| formula | symmetry | system | theory | ⟨ε⊥⟩ [%] |
|---|---|---|---|---|
| rhombohedral Na3WO3F3 | R3 | uniaxial [0001] strain of +2.4% | r2SCAN | -0.561 |
| tetragonal zirconium dioxide | - | uniaxial [001] strain of +1% | r2SCAN | -0.101 |
| tetragonal Mg3BN3 (magnesium boron nitride) | P4/mmm | uniaxial [001] strain of -1% | r2SCAN | 0.171 |
| tetragonal ordered Sn0.3Si0.7 | I-4m2 | uniaxial [110] strain of -3% | r2SCAN | 0.917 |
| Ag3AuSe2 | R32 | -1% uniaxial strain along [11-20] | r2SCAN | 0.408 |
| trigonal GaAl2N2P | P3m1 | uniaxial [11-20] strain of -0.75% | r2SCAN | 0.197 |
| rhombohedral MgGa2HfO6 | R3 | uniaxial [11-20] strain of +1.2% | r2SCAN | -0.378 |
| magnesite (MgCO3) | R-3c | -3% uniaxial strain along [1-100] | r2SCAN | 0.865 |
| rhombohedral Bi3SbSe2Te4 | R3m | uniaxial [1-100] strain of -1.5% | r2SCAN+D3(BJ) | 0.517 |
| tetragonal Nb4Co3Ir | I4/mmm | uniaxial [110] strain of -1.5% | r2SCAN | 0.671 |
| BaPdGe3 | I4mm | -1% uniaxial strain along [110] | r2SCAN | 0.297 |
| trigonal Ir2Ni | P-3m1 | uniaxial [11-20] strain of +1% | r2SCAN | -0.259 |
| FeGe2 | I4/mcm | -2.4% uniaxial strain along [001] | r2SCAN | 0.353 |
| trigonal barium disilicide | - | uniaxial [0001] strain of +2.4% | r2SCAN | -0.388 |
| wurtzite BAs | P63mc | -1.5% uniaxial strain along [0001] | r2SCAN | 0.091 |
| rhombohedral Sc3GaAlN5 | R3m | uniaxial [0001] strain of +3% | r2SCAN | -0.687 |
| tetragonal SrAgO2 | P4/mmm | uniaxial [001] strain of -0.8% | r2SCAN | 0.060 |
| hexagonal TiAs (titanium arsenide) | P6_3/mmc | uniaxial [11-20] strain of +3% | r2SCAN | -0.799 |
| 4H-zinc sulphide | - | uniaxial [11-20] strain of +2% | r2SCAN | -0.588 |
| rhombohedral CdInPSe | R3m | uniaxial [0001] strain of -3% | r2SCAN | 0.841 |
| Zr5Ru3 | P4/mmm | -0.75% uniaxial strain along [110] | r2SCAN | 0.267 |
| rhombohedral Ta4Mo | R-3m | uniaxial [11-20] strain of +2.25% | r2SCAN | -0.757 |
| rhombohedral B2AsSb | R3m | uniaxial [1-100] strain of +1.5% | r2SCAN | -0.201 |
| rhombohedral CrSiTe3 (chromium silicon telluride) | R-3 | uniaxial [1-100] strain of +0.8% | r2SCAN+D3(BJ) | -0.209 |
| Hg2Zn4S3Se3 | P3m1 | -1% uniaxial strain along [0001] | HSE06 | 0.283 |
| trigonal InAlPAs | P3m1 | uniaxial [1-100] strain of -4.5% | r2SCAN | 1.195 |
| AlB2-type tantalum diboride | P6/mmm | uniaxial [11-20] strain of -2% | r2SCAN | 0.480 |
| tetragonal IrCu8 | I4/mmm | uniaxial [110] strain of +1.5% | r2SCAN | -0.629 |
| rhombohedral KGdTe2 | R-3m | uniaxial [0001] strain of +1.6% | PBEsol | -0.406 |
| trigonal Ga2AlPSb2 | P3m1 | uniaxial [1-100] strain of -1.5% | r2SCAN | 0.353 |
| monoclinic In4SnO8 | C2/m | uniaxial [001] strain of -2.4% | r2SCAN | 1.283 |
| 21R-SiC | R3m | +1.2% uniaxial strain along [1-100] | r2SCAN | -0.160 |